Simulation summary

P3112 V6C5(0001) on Fm-3m CsH(111)
functional: r2SCAN+rVV10
remark: this method failed a lab check: work of separation
work of separation: 0.387 J/m2

bilayer with CH on top of Bi2Te3
functional: HSE06 with r2SCAN's spin-orbit shift
computed energy gap of CH: 4.32 eV

Nb(110) deposited on Sc2O3(110)
functional: r2SCAN+rVV10 with HSE06 band edges
n-type SBH: 1.53 eV

BP(110)/Ni2Si interface
functional: r²SCAN
energy per unit interface area: 2.01 J/m2

P63/mmc AuSn(10-11) on P3121 BeF2(10-11)
functional: r2SCAN+rVV10
shortest nearest-neighbour distance across the interface: 2.24 Å
dipole-induced potential shift at the interface: -1.08 eV

Fm-3m NaBr(100) on Fm-3m CsF(100), fit 2
functional: r2SCAN+rVV10 with HSE06 band edges
valence-band offset (NaBr minus CsF): 0.658 eV
conduction-band offset (NaBr minus CsF): -1.35 eV

monolayer WSe2 contacted by Pd(111)
functional: r2SCAN+rVV10
unrelaxed W_sep: 1.17 J/m2
interfacial spacing: 2.44 Å
contact work function: 5.33 eV
vacuum-level shift ΔE_vac upon sheet adsorption: -0.746 eV

Cu2GeTe3 in Imm2
functional: r²SCAN
W_ad on α-Al2O3(0001) (r2SCAN): 0.30 J/m2
wetting ratio on sapphire(0001) (r2SCAN): 0.45

orthorhombic YSi(001)/orthorhombic Bi2TeO5(100) stack
functional: r2SCAN+rVV10
remark: this method failed a lab check: work of separation
work of separation: 1.26 J/m2

cubic CoSi(110)/cubic BeSe(110) contact
functional: r2SCAN+rVV10 with HSE06 band edges
remark: this method failed a lab check: a barrier's change between two metals on one substrate
n-type SBH: 1.90 eV
p-type SBH: 1.44 eV

tetragonal Bi2OS2(001)/rhombohedral CdCl2(0001) stack
functional: r2SCAN+rVV10
work of separation: 0.232 J/m2
shortest nearest-neighbour distance across the interface: 3.54 Å
dipole-induced potential shift at the interface: 0.0889 eV

bilayer with PbI2 on top of MoS2
functional: HSE06 with r2SCAN's spin-orbit shift
computed energy gap of MoS2: 2.07 eV
computed energy gap of PbI2: 2.54 eV

GaAs/AlP on GaP0.75Sb0.25(001)
functional: HSE06 + spin-orbit coupling
conduction-band offset (AlP minus GaAs): -0.401 eV
valence-band offset (GaAs minus AlP): 1.02 eV
computed energy gap of GaAs: 1.36 eV
computed energy gap of AlP: 1.97 eV

tetragonal TiAl3(101)/hexagonal CdSe(11-20) contact
functional: r2SCAN+rVV10 with HSE06 band edges
remark: this method failed a lab check: a barrier's change between two metals on one substrate
n-type SBH: -0.185 eV
p-type SBH: 1.64 eV

Pm-3m Ni3Ge(111) on P63/mmc WSe2(0001)
functional: r2SCAN+rVV10 with HSE06 band edges
remark: this method failed a lab check: a barrier's change between two metals on one substrate
n-type SBH: 0.577 eV
p-type SBH: 0.839 eV

orthorhombic ScSi(010)/tetragonal CuAlSe2(110) stack
functional: r2SCAN+rVV10
shortest nearest-neighbour distance across the interface: 2.24 Å
dipole-induced potential shift at the interface: -2.10 eV